With r2SCAN+U, we obtain for Mg2NbMoO6 (R3, No. 146) a formation energy of -2.8 eV/atom.
With r2SCAN+rVV10, we obtain for Rb3Cd2Br3Cl4 (Immm) a formation energy of -1.7 eV/atom.
Calculations on lead bismuth oxyiodide (PbBiO2I) (I4mm, No. 107) with r2SCAN meta-GGA yield a formation energy of -1.2 eV/atom.
Calculations on NbIrP (P-62m) with r2SCAN meta-GGA yield a formation energy of -0.8 eV/atom.
Calculations on MgZr2N (R-3m, No. 166) with r2SCAN meta-GGA yield a formation energy of -1.0 eV/atom.
Calculations on Ba6PtAgIn (P312, No. 149) with r2SCAN meta-GGA yield a formation energy of -0.4 eV/atom.
With r2SCAN+rVV10, we obtain for Y5Te4Se (I4/mmm, No. 139) a formation energy of -1.6 eV/atom.
With r2SCAN meta-GGA, we obtain for YNiSn4 (Cmmm, No. 65) a formation energy of -0.3 eV/atom.
Calculations on Li2TaVSe4 (P-6m2) with r2SCAN meta-GGA yield a formation energy of -1.1 eV/atom.
With r2SCAN+rVV10, we obtain for Cs2PaNpSe4 (P2/m) a formation energy of -1.7 eV/atom.
Calculations on Na5OI2Br (Immm) with r2SCAN+rVV10 yield a formation energy of -1.5 eV/atom.
Calculations on ScZrSe (Cmcm, No. 63) with r2SCAN meta-GGA yield a formation energy of -1.1 eV/atom.
With r2SCAN meta-GGA, we obtain for RhPd2Sn2 (Cmc21, No. 36) a formation energy of -0.5 eV/atom.
With r2SCAN meta-GGA, we obtain for Ba3In2PuO9 (P-3m1, No. 164) a formation energy of -2.7 eV/atom.
Calculations on YScGa3 (Cmcm, No. 63) with r2SCAN meta-GGA yield a formation energy of -0.7 eV/atom.
With r2SCAN+U, we obtain for PuOBr (P4/nmm) a formation energy of -3.0 eV/atom. When it is measured, the formation enthalpy is -870 kJ/mol (298 K, derived from reaction data).
Calculations on K2CoWO2(PO4)2 (P41212, No. 92) with r2SCAN+U yield a formation energy of -2.4 eV/atom.
Calculations on K2HfH6 (P-62m, No. 189) with r2SCAN meta-GGA yield a formation energy of -0.4 eV/atom.
With r2SCAN meta-GGA, we obtain for Er2FeC4 (Ibam) a formation energy of -0.4 eV/atom.
With r2SCAN meta-GGA, we obtain for U2Re3Si5 (P4/mnc) a formation energy of -0.5 eV/atom.
With r2SCAN meta-GGA, we obtain for Y2FeIr4Si3 (P-4m2) a formation energy of -1.0 eV/atom.
With r2SCAN+U, we obtain for Cs3PuF7 (Cm, No. 8) a formation energy of -3.4 eV/atom.
With r2SCAN meta-GGA, we obtain for Sr3La4O9 (R3) a formation energy of -3.3 eV/atom.
With r2SCAN+U, we obtain for Ca2CuF6 (Cmce, No. 64) a formation energy of -3.5 eV/atom.